DFT results

IrNi7 [No. 225] | RPA@PBEsol (remark: doubtful: it includes the strain energy of another functional's geometry) | formation energy: 0.04 eV atom⁻¹
CaPdSn [No. 14] | DFT-r2SCAN | formation energy: -0.78 eV atom⁻¹